According to DFT-r2SCAN, the ruthenium oxide RuO₂ in Pa-3 has an isotropic shear modulus of 159 GPa, an isotropic Young's modulus of 398 GPa, an isotropic Poisson's ratio of 0.251, an elastic constant C11 of 451 GPa, an elastic constant C12 of 175 GPa and an elastic constant C13 of 175 GPa.